Computed values

We ran PBE on a (100)-oriented surface of B31 NiSi (10.2 Å film) (remark: doubtful: it includes the strain energy of another functional's geometry) and found that its specific surface energy is 2.24 J/m².

When the (100) surface of CoNiSi2 [Pmn21] (6.3 Å film) is calculated with PBE, the specific surface energy is 1.98 J/m².

When a (100)-oriented surface of IrSbTe [Pca2_1] (9.6 Å film) is calculated with revPBE (remark: doubtful: it includes the strain energy of another functional's geometry), the specific surface energy is 0.90 J/m².

We ran PBE on a (010)-oriented surface of orthorhombic Ni2Si (7.4 Å film) (remark: doubtful: it includes the strain energy of another functional's geometry) and found that its specific surface energy is 2.05 J/m².

We ran rev-vdW-DF2 on the (010) surface of Pb3Se2Te [C2/c] (13.2 Å film) (remark: doubtful: it includes the strain energy of another functional's geometry) and found that its specific surface energy is 0.46 J/m².

We ran LDA on a (110)-oriented surface of tetragonal WB (6.6 Å film) and found that its specific surface energy is 2.83 J/m².

When a (11-20)-oriented surface of InBNAs [R3m] (5.2 Å film) is calculated with PBEsol, the specific surface energy is 0.95 J/m².

When the (010) surface of PtAu3 [C2/m] (7.1 Å film) is calculated with EAM (force field), the specific surface energy is 0.73 J/m².

We ran LAK on a (100)-oriented surface of HfSnO4 [Cmmm] (13.4 Å film) (remark: doubtful: it includes the strain energy of another functional's geometry) and found that its specific surface energy is 1.19 J/m².

We ran EAM (force field) on the (001) surface of Zr [Fm-3m] (6.8 Å film) and found that its specific surface energy is 1.37 J/m². In the lab, Zr (α (hcp), P63/mmc) shows a mean surface energy of 1.9 J/m².

We ran r2SCAN on a (001)-oriented surface of fcc Yb [Fm-3m] (21.5 Å film) and found that its specific surface energy is 0.50 J/m².

We ran PBE on a (100)-oriented surface of Mn2FeGe [Ama2] (4.2 Å film) and found that its specific surface energy is 1.81 J/m².